First-principles data

Crystal & Symmetry & Case & Method & Remark & Result \\
\hline
ZrTe2 & P-3m1 & I substituting for Te, under -0.75% of biaxial strain in the (0001) plane, 1 in 18 & PBE+D3(BJ) & - & a 3.846 angstrom; c lattice constant 6.607 angstrom; mean distance between the dopant and its 3 nearest neighbours 2.943 angstrom; ΔV$_{atom}$/V$_{atom}$ 0.628 % \\
Cr$_2$MnS$_4$ & I4$_1$/amd & In-for-Mn substitution, 1 in 4 & r2SCAN0 & doubtful: the moment doesn't fit the electron count, so bands are partly filled on this k-mesh & calculated max. energy gap near E$_F$ 1.655 eV; calculated E$_{LUMO}$ − E$_{HOMO}$ 0.000 eV; total magnetic moment per cell 9.5 μ_B; maximum local spin moment 4.458 μ_B \\
MoO$_5$Sn & Pmc2$_1$ & - & r2SCAN & - & volume per atom 15.9 Å3/atom \\
BN & F-43m & (110) surface, 9.0 Å film & PBEsol & doubtful: it includes the strain energy of another functional's geometry & surface energy 3.14 J m-2 \\
hexagonal-diamond Ge (10$\bar{1}$0) surface & P6$_3$/mmc & 13.9 Å film, hydrogen-capped & PBE & doubtful: it includes the strain energy of another functional's geometry & surface energy referenced to the bulk and molecular H$_2$ 0.332 J m-2 \\
Cd$_3$Se$_2$Te (11$\bar{2}$0) surface & P3m1 & 8.8 Å film & TPSS & - & VBM depth below vacuum 5.55 eV \\
Pb3ZrTi2O9 & Cm & Cl substituting for O (site 3 of 6), 1 in 18 & r2SCAN & doubtful: the moment doesn't fit the electron count, so bands are partly filled on this k-mesh & total magnetic moment per cell 0.500 μ_B; maximum local spin moment 0.234 μ_B \\
2H-NbSe$_2$ & P6$_3$/mmc & neutral Se vacancy, 24-atom cell & r2SCAN+D3(BJ) & - & average outward displacement of the defect's nearest neighbors 0.215 angstrom; largest displacement of a host atom 0.473 angstrom \\
HfO$_4$Zr & Pmmn & - & PBE & - & calculated energy gap 4.24 eV \\
Mg3Sb2 & P-3m1 & neutral Mg interstitial, under -1.5% of biaxial strain in the (0001) plane, 45-atom cell, Mg-rich & LAK & doubtful: it includes the strain energy of another functional's geometry & E$_f$ 1.93 eV \\
LaNbO$_4$ & I4$_1$/a & neutral La vacancy, 24-atom cell, from the pure elements & WC & - & E$_f$ 14.81 eV \\
Ge5SiN8 & Pm & neutral N vacancy (site 7 of 8), 28-atom cell & PBEsol & - & average outward displacement of the defect's nearest neighbors -0.115 angstrom; largest displacement of a host atom 0.158 angstrom \\